Computed values

compound; symmetry; system; theory; remark; result
amorphous In-Ga-Zn oxide (In:Ga:Zn = 5:1:6); -; mean spectrum of 8 random O atoms, defect-free, quenched sample 3, 1 eV broadening, energy scale calibrated to ZnO's measured peak; r2SCAN with half a core hole; "not checked against measurements; a learned potential made the glass"; X-ray absorption cross section at the single peak of the oxygen K edge 0.99 Mb
gaseous LaEtCl2; -; name: dichloro(ethyl)lanthanum; ωB97M-V without VV10//ωB97X-D3(BJ); not checked against measurements; mean static electronic polarisability 15.0 Å3
Al substituting for one Mo atom in the first layer of the Mo(100) surface; -; -; r2SCAN+rVV10 on rescaled rev-vdW-DF2 geometries; the same calculation in rev-vdW-DF2 missed its lab check on pure metals; "Al-for-Mo substitution energy vs. solid aluminum and molybdenum -1.60 eV; segregation energy E_seg with respect to the same type of site at a depth of 4.6 Å (negative if this site is favoured) -1.45 eV"
C2H4 on Si-terminated tetragonal MoSi2(112); -; -; rev-vdW-DF2; -; "shortest C–Si bond length between adsorbate and surface 1.91 Å; C–H bond length in the adsorbate 1.10 Å; internal C-C bond length of the adsorbate 1.54 Å"
the reaction Ta(NH2)F2* → Ta(HF)(NH)F* on N-terminated ε-TaN(10-11); -; -; harmonic transition-state theory on r2SCAN+rVV10//rev-vdW-DF2; the same calculation in rev-vdW-DF2 missed its lab check on barriers; "log10(kf/s⁻¹) at 200 °C -9.7; log10(kf/s⁻¹) at 300 °C -5.6; log10(kf/s⁻¹) at 400 °C -2.7; log10 of the reverse rate constant in s⁻¹ at 300 °C 8.0"
gas-phase diatomic MnBr dissociating to Mn + Br; -; -; CCSD(T)//ωB97X-D3(BJ); "not checked against measurements; includes a large, rough spin-orbit shift"; bond strength (BDE, 0 K) 2.87 eV
OH-terminated SiO2(101) (α-cristobalite, single silanols, 4.9 OH nm⁻²); -; "etch step (*O)2SiF2 + MeOH(g) → (*O)SiF2(OCH3) + *OH (MeOH breaking the Si-O back bond; once the site has reacted with 1 HF), periodic slab with a lateral area of 1.63 nm²"; rev-vdW-DF2//r2SCAN+rVV10; not checked against measurements; "energy of adsorption before reaction (negative = favourable) -0.77 eV; ΔE_rxn from isolated reactants to product -0.03 eV; relative energy of the product at the best site found (separated reactants as zero) -0.26 eV"
coherent epitaxial Re film on Au(110); -; 2 ML film; r2SCAN+rVV10; -; "work function, φ 4.84 eV; min. distance, first deposited layer to substrate gold atoms 2.92 Å; q_Bader per atom (first layer) 0.19 e; size of the outermost atomic layer's Hirshfeld spin moment, per atom 0.37 Bohr magnetons; d-band center of the topmost atomic layer (EF = 0) -0.82 eV"
Pt; Fm-3m, no. 225; adsorbed H* on the (111) facet, (557) vicinal, no reconstruction, ⟨110⟩/{100} steps, terrace width 13.6 Å, H at step sites 8.3 Å apart along the edge, coordination: 1 Pt_edge; PBEsol; "not checked against measurements; on a coarse k-mesh; may be a saddle"; E − E(most stable step site) 0.19 eV
W in place of one Al atom 2.8 Å below the Al-terminated RuAl(100) surface; -; -; rev-vdW-DF2; this method missed its lab check on pure metals; "W-for-Al substitution energy vs. solid tungsten and aluminum 0.62 eV; segregation energy E_seg with respect to the same type of site at a depth of 5.8 Å (negative if this site is favoured) 0.30 eV"
splitting of CH3OH* into CH3* and OH* on the C54-TiSi2(111) surface with silicon as the outermost layer; -; -; r2SCAN+rVV10//rev-vdW-DF2; not checked against measurements; reaction energy at infinite separation of the adsorbed species -1.37 eV
reaction Ru(cymene)(chd)* → Ru(cyclo[CH2CHCHCHCHCH])(cymene)* + H* on Ru(0001) precovered with 5.0 H per nm²; -; 1.59 nm² cell, chd: 1,3-cyclohexadiene, cymene: p-cymene; optB88-vdW//rev-vdW-DF2; "the same calculation in rev-vdW-DF2 missed its lab check on clean surfaces' barriers; the search may have missed a lower arrangement of the layer; any barrier to entering the layer is left out"; ETS − E(gas-phase reactant) -0.91 eV
non-crystalline In–Ga–Zn oxide with [In]:[Ga]:[Zn] = 3:1:2; -; "Zn atom (bonded to 4 O; 2.48 Å from the defect) at interstitial H (charge -1; as H on metal; nearest metals In at 1.7 Å, Zn at 2.4 Å, Zn at 2.4 Å, Zn at 2.5 Å and In at 2.8 Å)"; HSE06 on r2SCAN geometries; "such values missed their lab check; a learned potential made the glass; usually not the lowest form at this charge"; ⁶⁷Zn quadrupolar coupling constant C_Q 22.2 MHz
dissociative electron capture by gaseous WH2F to give WHF⁻ and atomic hydrogen; -; -; r2SCAN-D4//ωB97X-D3(BJ); "not checked against measurements; a ground state's spin is unsure"; thermodynamic energy threshold E_thr at 0 K 2.09 eV
low-density amorphous structure of InGaZnO4 at 5.53 grams per cubic centimetre; -; "O atom (bonded to 2 In, 1 Ga and 1 Zn; 3.60 Å from the defect) at interstitial H (charge +1; as a hydroxyl; nearest metals Zn at 2.3 Å, Zn at 2.4 Å, In at 2.5 Å, Ga at 2.7 Å and Ga at 3.4 Å)"; LAK on r2SCAN geometries; "such values missed their lab check; a learned potential made the glass; the sign means little, as η is near 1"; ¹⁷O C_Q 2.45 MHz
gaseous HfBr3⁺; -; singlet, cation of: hafnium tribromide; ωB97X-D3(BJ); -; "harmonic wavenumber of normal mode 1 of 6 in order of increasing frequency 53 cm-1; harmonic wavenumber of normal mode 2 of 6 in order of increasing frequency 71 cm-1; harmonic wavenumber of normal mode 3 of 6 in order of increasing frequency 71 cm-1; harmonic wavenumber of normal mode 4 of 6 in order of increasing frequency 286 cm-1; harmonic wavenumber of normal mode 5 of 6 in order of increasing frequency 322 cm-1; harmonic wavenumber of normal mode 6 of 6 in order of increasing frequency 322 cm-1"
amorphous HfO2 surface with an OH density of 6.7 nm⁻²; -; "reaction [C4H9O3P]H* + MoO2Cl2 → [C4H9O3P]MoO2Cl* + HCl at a full inhibitor layer of butylphosphonic acid (bound by BuPO3H2 + OH* → PC4H10O3* + H2O; 3.3 per nm²), cell footprint 1.19 nm², gas pressure set to 10 Pa"; transition-state theory on optB88-vdW//r2SCAN+rVV10; "not checked against measurements; an unconfirmed saddle; one patch of a glass that a learned potential made; the separated products may be too high; with estimated vibrations"; "log10 of the net turnover frequency in s⁻¹ at 250 °C, neglecting competing reactions -1.4; log10 of the net turnover frequency in s⁻¹ at 400 °C, neglecting competing reactions -1.2; log10 of the net turnover frequency in s⁻¹ at 550 °C, neglecting competing reactions -1.1"
surface decomposition of CH3CNC(CH2)CH2* to CH2C(CH2)NCCH2* + H* on the Al termination of θ-CuAl2(001); -; -; harmonic transition-state theory on optB88-vdW//rev-vdW-DF2; "the same calculation in rev-vdW-DF2 missed its lab check on barriers; the surface itself rearranges"; "log10(kf/s⁻¹) at 200 °C 4.5; log10(kf/s⁻¹) at 300 °C 6.0; log10(kf/s⁻¹) at 400 °C 7.0; log₁₀(k_−1/s⁻¹), reverse step, per site with θ = 1 for each reacting adsorbate, T = 300 °C 6.1"
C6* (chain) → 2 CCC* on Si-terminated NbSi2(10-12); -; chain-C6: a chain of bare carbon atoms; harmonic transition-state theory on r2SCAN+rVV10//rev-vdW-DF2; "the same calculation in rev-vdW-DF2 missed its lab check on barriers; the surface itself rearranges"; "log10(kf/s⁻¹) at 200 °C -2.4; log10(kf/s⁻¹) at 300 °C 0.6; log10(kf/s⁻¹) at 400 °C 2.7; log₁₀(k_−1/s⁻¹), reverse step, per site with θ = 1 for each reacting adsorbate, T = 300 °C -6.2"
rutile TiO2 with 2 Sc for Ti and 1 O vacancy in 8 formula units; -; lowest arrangement found, (110) film at +2% biaxial strain, space group Cm, the ideal rutile cell's axes a ≤ b; PBEsol; "not checked against measurements; functionals disagree on whether it's polar; for one orientation of the dopants; undoped rutile TiO2 comes out much too soft; includes local shifts around the defects"; "polar displacement parallel to a averaged over titanium sites 0.041 Å; avg. Ti polar shift ∥ b 0.044 Å; site-averaged Ti polar displacement δc 0.000 Å"
hydroxylated m-ZrO2(-111) with 4.5 × 10¹⁴ bridging OH/cm²; -; "reaction Zr(NMe2)4 → Zr(NMe2)3* + NMe2* (Zr(NMe2)4 = tetrakis(dimethylamido)zirconium) at a full inhibitor layer of (dimethylamino)trimethylsilane (bound by SiMe3(NMe2) + H* → SiC3H9* + C2H7N; 3.0 per nm²), lateral cell area: 1.33 nm²"; ωB97M-V//r2SCAN+rVV10; "not checked against measurements; other bonds change too"; reaction energy from the separated reactants to the adsorbed products 0.71 eV
bare TiN(100) versus amorphous SiO2 with 4.1 OH per nm²; -; "initial uptake of bis(cyclopentadienyl)ruthenium after the inhibitor (dimethylamino)trimethylsilane (100 Pa; a layer with a one-molecule gap in each cell wherever it stays), precursor supplied at 10 Pa"; transition-state theory on rev-vdW-DF2//r2SCAN+rVV10 (no better than guessing on published processes); "this method missed its lab check on sticking probabilities; first steps on ideal surfaces, not a film's selectivity; one patch of a glass that a learned potential made; the limits are for a further step that takes 1 s or no time; the slab has a lower form; this approach missed its lab check on selectivity; uptake on SiO2 may be too high; uptake on TiN(100) may be too high"; "lower limit of log10(uptake rate on TiN(100) / uptake rate on SiO2) at 150 °C 12.1; lower limit of log10(uptake rate on TiN(100) / uptake rate on SiO2) at 250 °C 9.9; upper-bound log10 uptake-rate ratio TiN(100)/SiO2 at 150 °C 17.1; upper-bound log10 uptake-rate ratio TiN(100)/SiO2 at 250 °C 14.0"
F adatom on OH/H-terminated Si(100)-(2×1) (one of each per dimer, all OH on the same side of the row); -; adsorbate surface density 0.85 × 10¹⁸ m⁻²; ωB97M-V//r2SCAN+rVV10; "not checked against measurements; a bond of the surface opens"; "ΔE_ads (negative means binding) -3.91 eV; E_ads (vs. ½ F2) -3.09 eV"
MgSr; Pm-3m, no. 221; r2SCAN-relaxed structure; r2SCAN + Boltzmann transport with a constant mean free path; not checked against measurements; "orbital contribution to the transverse MR ratio (3-axis avg., B·λ = 100 T·nm) 1.8 %; orbital contribution to the transverse MR ratio (3-axis avg., B·λ = 1000 T·nm) 34 %; longitudinal Lorentz-force magnetoresistance Δρ/ρ0 (three-axis mean, B × mean free path = 100 T nm) 0.42 %; longitudinal Lorentz-force magnetoresistance Δρ/ρ0 (three-axis mean, B × mean free path = 1000 T nm) 6.8 %"
loss of one N atom from adsorbed NH2N to the Cu(111) surface, leaving NH2* and N*; -; -; rev-vdW-DF2; this method missed its lab check; barrier height from the adsorbed reactant to the transition state 1.28 eV
ZnPd5P; P4/mmm, no. 123; -; PBEsol; not checked against measurements; "total Fermi surface area, summed over both spins 21.2 Å⁻²; ⟨vF⟩ 6.13 ×10⁵ m/s; density of states at the Fermi level 0.357 states/(eV atom)"
reaction Ru(acac)2(CO)2(g) + 8/3 SiH2I2(g) → RuSi(s) + SiI4(g) + 2 CH3CHO(g) + 4/3 CH3CCH(g) + 2/3 SiI2(g) + 4 CO(g) + 3 H2(g); -; acac: acetylacetonate; ωB97M(2) with measured sublimation enthalpies and rev-vdW-DF2's formation energy of the solid; the same calculation in ωB97M-V missed its lab check; ΔH_rxn(298 K) 5.88 eV
the gas-phase dissociation CF3CH=CHF → CF3 + CHF=CH; -; parent molecule: (E)-1,3,3,3-tetrafluoropropene; B2GP-PLYP-D3(BJ)//ωB97X-D3(BJ); not checked against measurements; bond strength (BDE, 0 K) 4.70 eV
missing O atom with N added, near the boundary of amorphous HfO2 on amorphous InGaZn4O7; -; 1.8 Å deep in a-InGaZn4O7, measured from interface 1; HSE06; one site in one model; "total spin moment in charge state +3 0.00 Bohr magnetons; N–O bond length, the shortest bond of the N atom, in charge state +3 1.412 Å; q_IAO(N), charge state +3 -0.09 e"
non-crystalline In–Ga–Zn oxide with [In]:[Ga]:[Zn] = 1:2:1; -; "O atom (bonded to 1 In, 1 Ga and 1 Zn; 3.64 Å from the defect) at interstitial H (charge -1; as a hydroxyl; nearest metals Ga at 2.4 Å, In at 2.5 Å, Ga at 2.8 Å, Ga at 2.9 Å and In at 3.0 Å)"; r2SCAN; "such values missed their lab check; a learned potential made the glass; it may ionize in a larger cell; metals trap two of the electrons, and in HSE06 such forms are almost never as stable as charge +1; includes a lasting rearrangement of the glass; the sign means little, as η is near 1"; "¹⁷O C_Q 5.15 MHz; quadrupolar asymmetry parameter ηQ 0.91"
the reaction HfI* + H* → Hf* + HI* on Si-terminated HfSi(210) (axes b < c < a); -; -; optB88-vdW//rev-vdW-DF2; "the same calculation in rev-vdW-DF2 missed its lab check; only an estimate, as no saddle converged"; energy barrier measured from the isolated adsorbed reactants 2.71 eV
amorphous oxide of Ga and Zn in the atomic ratio 1:2; -; "O atom (bonded to 1 Ga and 3 Zn; 3.19 Å from the defect) at interstitial H (charge +1; as a hydroxyl; nearest metals Zn at 2.5 Å, Zn at 2.7 Å, Zn at 2.8 Å, Ga at 2.8 Å and Ga at 3.1 Å)"; r2SCAN; "such values missed their lab check; a learned potential made the glass; includes a lasting rearrangement of the glass; the sign means little, as η is near 1"; "¹⁷O C_Q -2.22 MHz; quadrupolar asymmetry parameter ηQ 0.99"